[r2SCAN] CuGa2PN4 in Pmn2_1, #31: formation energy = -0.49 eV per atom